## Cd2SbP2I in C2/c
r²SCAN+rVV10 shifted to the HSE06 gap results
calculated onset above band gap: 0.36 eV
onset of direct absorption at 10 per μm: 2.50 eV
direct absorption at 589 nm: 0.00 per μm
efficiency of an ideal solar cell 0.5 μm thick by direct absorption: 12.8 %

## C13H12Cl2N2OZn in P-1
r²SCAN+rVV10 shifted to the HSE06 gap results
calculated onset above band gap: 0.04 eV
onset of direct absorption at 10 per μm: 3.04 eV
direct absorption at 589 nm: 0.00 per μm
efficiency of an ideal solar cell 0.5 μm thick by direct absorption: 5.2 %

## IrBrCl6 in C2/c
r²SCAN+rVV10 shifted to the HSE06 gap results
calculated onset above band gap: 0.07 eV
onset of direct absorption at 10 per μm: 0.95 eV
direct absorption at 589 nm: 29 per μm
efficiency of an ideal solar cell 0.5 μm thick by direct absorption: 28.0 %

## Zn2CaP2 in P-3m1
r²SCAN shifted to the HSE06 gap results
calculated onset above band gap: 1.10 eV
onset of direct absorption at 10 per μm: 3.12 eV
direct absorption at 589 nm: 0.11 per μm
efficiency of an ideal solar cell 0.5 μm thick by direct absorption: 7.6 %

## TiLiCsSe3 in Cmcm
r²SCAN+rVV10 shifted to the HSE06 gap results
calculated onset above band gap: 0.36 eV
onset of direct absorption at 10 per μm: 2.16 eV

## KIF in I4/mmm
r²SCAN+rVV10 shifted to the HSE06 gap results
calculated onset above band gap: 0.61 eV
onset of direct absorption at 10 per μm: 4.37 eV
direct absorption at 589 nm: 0.00 per μm
efficiency of an ideal solar cell 0.5 μm thick by direct absorption: 4.0 %

## PuHgAgO5 in C2/c
r²SCAN shifted to the HSE06 gap results
calculated onset above band gap: 0.04 eV
onset of direct absorption at 10 per μm: 2.15 eV
direct absorption at 589 nm: 8.8 per μm
efficiency of an ideal solar cell 0.5 μm thick by direct absorption: 24.0 %

## Mo2Er5O12 in C2
r²SCAN+U shifted to the HSE06 gap results
remark: 4f levels left out
calculated onset above band gap: 0.22 eV
onset of direct absorption at 10 per μm: 3.61 eV
direct absorption at 589 nm: 3.0 per μm
efficiency of an ideal solar cell 0.5 μm thick by direct absorption: 12.0 %

## Sm2BaTe4 in Pnma
r²SCAN+rVV10 shifted to the HSE06 gap results
remark: 4f levels left out
calculated onset above band gap: 0.67 eV
onset of direct absorption at 10 per μm: 2.59 eV
direct absorption at 589 nm: 1.5 per μm
efficiency of an ideal solar cell 0.5 μm thick by direct absorption: 16.1 %

## TcTl2I4Br2 in C2/m
r²SCAN+rVV10 shifted to the HSE06 gap results
calculated onset above band gap: 0.32 eV
onset of direct absorption at 10 per μm: 2.21 eV
direct absorption at 589 nm: 4.2 per μm
efficiency of an ideal solar cell 0.5 μm thick by direct absorption: 21.1 %

## CaNiO5As in P212121
r²SCAN+U shifted to the HSE06 gap results
calculated onset above band gap: 0.36 eV
onset of direct absorption at 10 per μm: 2.90 eV
direct absorption at 589 nm: 0.00 per μm
efficiency of an ideal solar cell 0.5 μm thick by direct absorption: 14.4 %

## YSc5N6 in C2/m
r²SCAN shifted to the HSE06 gap results
calculated onset above band gap: 0.90 eV
onset of direct absorption at 10 per μm: 1.98 eV
direct absorption at 589 nm: 15 per μm
efficiency of an ideal solar cell 0.5 μm thick by direct absorption: 10.6 %

## Cr7P6O24 in P-1
r²SCAN+U shifted to the HSE06 gap results
calculated onset above band gap: 0.51 eV
onset of direct absorption at 10 per μm: 5.54 eV
direct absorption at 589 nm: 0.00 per μm
efficiency of an ideal solar cell 0.5 μm thick by direct absorption: 6.6 %

## C14H14B2N2NiO8S4 in P-1
r²SCAN+rVV10 shifted to the HSE06 gap results
calculated onset above band gap: 0.01 eV
onset of direct absorption at 10 per μm: 2.35 eV
direct absorption at 589 nm: 0.00 per μm
efficiency of an ideal solar cell 0.5 μm thick by direct absorption: 15.1 %

## ZrBa5N4F2 in Amm2
r²SCAN shifted to the HSE06 gap results
calculated onset above band gap: 0.36 eV
onset of direct absorption at 10 per μm: 3.05 eV
direct absorption at 589 nm: 0.46 per μm
efficiency of an ideal solar cell 0.5 μm thick by direct absorption: 15.9 %

## RhCoBaO6 in P1
r²SCAN+U shifted to the HSE06 gap results
calculated onset above band gap: 0.08 eV
onset of direct absorption at 10 per μm: 1.74 eV
direct absorption at 589 nm: 37 per μm
efficiency of an ideal solar cell 0.5 μm thick by direct absorption: 29.8 %

## ordered ZrSe1.5S1.5 in Pm
r²SCAN+rVV10 shifted to the HSE06 gap results
calculated onset above band gap: 0.50 eV
onset of direct absorption at 10 per μm: 2.25 eV
direct absorption at 589 nm: 8.3 per μm
efficiency of an ideal solar cell 0.5 μm thick by direct absorption: 18.8 %

## Cs2Sc2ZrS6 in C2/m
r²SCAN+rVV10 shifted to the HSE06 gap results
calculated onset above band gap: 0.75 eV
onset of direct absorption at 10 per μm: 3.28 eV
direct absorption at 589 nm: 0.00 per μm
efficiency of an ideal solar cell 0.5 μm thick by direct absorption: 2.1 %

## CsMoAs2O8 in P-1
r²SCAN+U shifted to the HSE06 gap results
calculated onset above band gap: 0.06 eV
onset of direct absorption at 10 per μm: 3.48 eV
direct absorption at 589 nm: 3.1 per μm
efficiency of an ideal solar cell 0.5 μm thick by direct absorption: 17.2 %

## Hf2MnRb2Se6 in C2/m
r²SCAN+rVV10 shifted to the HSE06 gap results
calculated onset above band gap: 0.19 eV
onset of direct absorption at 10 per μm: 2.58 eV
direct absorption at 589 nm: 0.041 per μm
efficiency of an ideal solar cell 0.5 μm thick by direct absorption: 16.4 %

## ZrSe2Br2 in C2/m
r²SCAN+rVV10 shifted to the HSE06 gap results
calculated onset above band gap: 0.44 eV
onset of direct absorption at 10 per μm: 2.83 eV
direct absorption at 589 nm: 0.47 per μm
efficiency of an ideal solar cell 0.5 μm thick by direct absorption: 15.5 %

## molybdenum sulfoselenide in P-6m2
r²SCAN+rVV10 shifted to the HSE06 gap results
calculated onset above band gap: 0.84 eV
onset of direct absorption at 10 per μm: 2.07 eV
direct absorption at 589 nm: 13 per μm
efficiency of an ideal solar cell 0.5 μm thick by direct absorption: 13.0 %

## TaK2I2Br4 in P-1
r²SCAN+rVV10 shifted to the HSE06 gap results
calculated onset above band gap: 0.12 eV
onset of direct absorption at 10 per μm: 3.18 eV
direct absorption at 589 nm: 0.19 per μm
efficiency of an ideal solar cell 0.5 μm thick by direct absorption: 16.9 %

## Nd2GeCl2 in P-3m1
r²SCAN+rVV10 shifted to the HSE06 gap results
remark: 4f levels left out
calculated onset above band gap: 0.38 eV
onset of direct absorption at 10 per μm: 0.88 eV
efficiency of an ideal solar cell 0.5 μm thick by direct absorption: 8.0 %

## UCa2Tl2Se6 in C2/m
r²SCAN+rVV10 shifted to the HSE06 gap results
calculated onset above band gap: 0.49 eV
onset of direct absorption at 10 per μm: 2.67 eV
direct absorption at 589 nm: 0.22 per μm
efficiency of an ideal solar cell 0.5 μm thick by direct absorption: 13.5 %

## OsKCl6 in R-3
r²SCAN+rVV10 shifted to the HSE06 gap results
calculated onset above band gap: 0.07 eV
onset of direct absorption at 10 per μm: 2.30 eV
direct absorption at 589 nm: 0.00 per μm
efficiency of an ideal solar cell 0.5 μm thick by direct absorption: 17.4 %

## BaLaAs2Se6 in P21/c
r²SCAN+rVV10 shifted to the HSE06 gap results
calculated onset above band gap: 0.40 eV
onset of direct absorption at 10 per μm: 2.56 eV
direct absorption at 589 nm: 0.22 per μm
efficiency of an ideal solar cell 0.5 μm thick by direct absorption: 15.5 %

## In5KS8 in C2/m
r²SCAN shifted to the HSE06 gap results
calculated onset above band gap: 0.36 eV
onset of direct absorption at 10 per μm: 3.12 eV
direct absorption at 589 nm: 0.00 per μm
efficiency of an ideal solar cell 0.5 μm thick by direct absorption: 7.7 %

## ULiBr4 in C2/m
r²SCAN+rVV10 shifted to the HSE06 gap results
calculated onset above band gap: 0.05 eV
onset of direct absorption at 10 per μm: 5.84 eV
direct absorption at 589 nm: 0.00 per μm
efficiency of an ideal solar cell 0.5 μm thick by direct absorption: 16.9 %

## CoLi4PoO6 in C2
r²SCAN+U shifted to the HSE06 gap results
calculated onset above band gap: 0.50 eV
onset of direct absorption at 10 per μm: 2.68 eV
direct absorption at 589 nm: 0.070 per μm
efficiency of an ideal solar cell 0.5 μm thick by direct absorption: 12.1 %

## Mo4V8Ga3S24 in P1
r²SCAN shifted to the HSE06 gap results
calculated onset above band gap: 0.11 eV
onset of direct absorption at 10 per μm: 1.92 eV
direct absorption at 589 nm: 15 per μm
efficiency of an ideal solar cell 0.5 μm thick by direct absorption: 26.9 %

## Ca2YWO6 in C2/m
r²SCAN+U shifted to the HSE06 gap results
calculated onset above band gap: 1.06 eV
onset of direct absorption at 10 per μm: 2.94 eV
direct absorption at 589 nm: 0.64 per μm
efficiency of an ideal solar cell 0.5 μm thick by direct absorption: 8.9 %